Simulation summary

Task: estimate the hybrid DFT (HSE06) result for chlorine substituting for oxygen (ClO) (4-fold site) in monoclinic Ba2TlNbO6 in C2/m, No. 12 (substituted fraction x = 1/24).
Answer: computed largest Eg near the Fermi energy 2.129 eV and computed energy gap between occupied and unoccupied states 0.000 eV

Q: What does DFT (PBEsol) give for neutral antisite aluminum on the gallium sublattice (AlGa) (site 1 of 2) in orthorhombic InGa3Al2P6 in C222, No. 21 (24 atoms per supercell)?
A: The computed largest Eg near the Fermi energy is 1.460 eV and the computed energy gap between occupied and unoccupied states is 1.460 eV.

Q: What does MVS give for AgHS in C2/m?
A: The computed largest Eg near the Fermi energy is 1.374 eV and the computed energy gap between occupied and unoccupied states is 1.374 eV.

Task: estimate the hybrid DFT (HSE06) result for a neutral Ca interstitial in Sr2CaP4 in Cc (28-atom cell).
Answer: computed largest Eg near the Fermi energy 0.875 eV and computed energy gap between occupied and unoccupied states 0.875 eV

Task: estimate the hybrid DFT (HSE06) result for a neutral missing magnesium atom (VMg) (site 1 of 2) in rhombohedral Mg2Cd4ZnSe7 in R3m, No. 160 (42 atoms per supercell).
Answer: computed largest Eg near the Fermi energy 1.486 eV, computed energy gap between occupied and unoccupied states 0.000 eV, total magnetization of the cell 2 μ_B and largest local magnetic moment (spin contribution) 0.418 μ_B

Task: estimate the r²SCAN+rVV10 result for sulfur substituting for iodine (SI) (next to 3 Cs, 1 In and 2 Rb) in monoclinic Cs2RbInI4 in P2/m, No. 10 (substituted fraction x = 1/16).
Answer: computed largest Eg near the Fermi energy 1.702 eV and computed energy gap between occupied and unoccupied states 0.999 eV

Task: estimate the r²SCAN+rVV10 result for a neutral missing chlorine atom (VCl) in tetragonal Cs2MoCl4I2 in I4/mmm, No. 139 (36 atoms per supercell).
Answer: computed largest Eg near the Fermi energy 0.338 eV and computed energy gap between occupied and unoccupied states 0.000 eV

Task: estimate the r²SCAN+D3(BJ) result for a neutral Se vacancy (site 1 of 6) in In7GaTe2Se6 in Pm (32-atom cell).
Answer: computed largest Eg near the Fermi energy 0.364 eV and computed energy gap between occupied and unoccupied states 0.364 eV